DFT results

amorphous InGaZnO4 of low density (5.24 g/cm³), Zn atom (neighbours O at 1.93, 1.93, 1.95 and 2.17 Å; nearest metal Ga at 2.85 Å; 2.53 Å from the defect) at interstitial H (charge +1; as a hydroxyl; nearest metals Ga at 2.5 Å, Zn at 2.5 Å, Zn at 2.9 Å, In at 3.1 Å and In at 3.4 Å) by r²SCAN ΔSCF (remark: not checked against measurements; a learned potential made the glass; without the cell's charged background, about 0.2 eV higher per unit of positive charge) -> core-level Zn 2p binding-energy shift (relative to its element's mean in the defect-free film) 0.57 eV